Zr2VSe6, neutral antisite vanadium on the Zr sublattice in a sheet, 36-atom supercell / hybrid DFT (HSE06) (remark: doubtful: the cells may be in different spin or electronic states, so their differences needn't come from the stated change) / electronic DOS in a window of about ±0.4 eV centered on the Fermi energy 0.183 states/eV per atom / spin polarization around the Fermi energy 41.19 % / M_tot per cell 5.619 Bohr magnetons / maximum local spin moment 1.799 Bohr magnetons
Ag6Al5 in Cm, neutral Al vacancy (next to 8 Ag and 4 Al), 33-atom cell, Al-rich / DFT-PBEsol / energy of formation 0.8 eV
HfTa2WC4 in Cm / PET-OMat-S (machine-learned potential) / atomic volume 11 Å3/atom
Ba2SrIn in No. 99, neutral point defect Ba_{In}, 32-atom supercell, referenced to the pure elements / hybrid DFT (HSE06) (remark: doubtful: it includes the strain energy of another functional's geometry) / energy of formation 1.4 eV
SrInN in No. 129 / vdW-DF2 (remark: doubtful: it includes the strain energy of another functional's geometry) / enthalpy of formation -0.7 eV/atom
Cu2CoGeS4 in I-42m, Zn substituting for Cu, 1 in 8 / r2SCAN+rVV10 (remark: not the ground state) / M_tot per cell 11 Bohr magnetons / maximum local spin moment 2.194 Bohr magnetons
La2Pd6Al in R-3m, (10-11) surface, 9.6 Å film / DFT (r2SCAN) / avg. NN distance r_NN 2.590 Å / height difference between the highest and lowest nuclei in the film 7.523 Å / smallest interatomic separation 2.456 Å
Ca4BiTe2I in No. 139, point defect Sn_{Bi}, site fraction 1/4 / DD-RSH-CAM (remark: doubtful) / calculated widest band gap in the vicinity of the Fermi level 0.770 eV / calculated occupied-unoccupied gap 0.770 eV
CoAsO4 in No. 74 / hybrid DFT (HSE06) / calculated minimum vertical band gap 4.581 eV
Cd3ZnSn2O8 in Pm, neutral O vacancy (site 3 of 8), 28-atom cell / HISS (remark: doubtful) / calculated widest band gap in the vicinity of the Fermi level 1.346 eV
Na2PbCdCl6 in No. 146, neutral point defect V_{Cl} (site 1 of 2), 30-atom supercell / r2SCANh / calculated widest band gap in the vicinity of the Fermi level 2.851 eV / calculated occupied-unoccupied gap 1.247 eV / M_tot per cell 1 Bohr magnetons / maximum local spin moment 0.308 Bohr magnetons
Au2AgAl in No. 123, neutral point defect Ag_{Au}, 32-atom supercell, referenced to the pure elements / r2SCAN+SOC / energy of formation 0.3 eV
Ti3ZnAl in No. 63, (0 0 1) surface, film thickness 7.8 Å / vdW-DF-cx / electronic DOS in a window of about ±0.2 eV centered on the Fermi energy 1.330 states/eV per atom
Sc2In4Te5S3 in No. 6 / GAM (remark: doubtful: it includes the strain energy of another functional's geometry) / mixing enthalpy with respect to R-3m ScIn2Te4 and R-3m ScIn2S4 25.35 meV per atom
CoNi5Zn6 in No. 65 / DFT-PBEsol (remark: doubtful: it relaxed to a cell whose proportions differ from the given one's by over 8%) / atomic volume 11 Å3/atom
FeCo3Ni12 in No. 38 / DFT (r2SCAN) / volumetric mass density 9.127 g/cm³ / avg. NN distance r_NN 2.449 Å / lattice constant a 4.922 Å / b lattice parameter 4.923 Å / c lattice constant 14.07 Å / average distance from Co to its 12 nearest neighbors 2.468 Å